Mg2Cd3S5 [R3m], +1.5% biaxial strain in the (0001) plane; r2SCAN; low-frequency dielectric constant: 8.0
InNbO₄ [Pnc2]; PBEsol; low-frequency dielectric constant: 20.8
NaAuPbTe₂ [P2/c]; PBEsol; low-frequency dielectric constant: 21.6
SrAlSnH [P3m1]; PBEsol (remark: doubtful); low-frequency dielectric constant: 21.1
YCuOSe [P4/nmm], P = 5 GPa; N12; low-frequency dielectric constant: 17.0
Ca2BeN2 [I4/mmm], on the lattice of Sr2BeN2; PBEsol (remark: doubtful); low-frequency dielectric constant: 41.6
GaAl3P2Sb2 [P-4m2]; PBEsol (remark: doubtful); low-frequency dielectric constant: 13.4
Ca₂Si₃GeO₁₀ [P1̄]; PBEsol; low-frequency dielectric constant: 10.8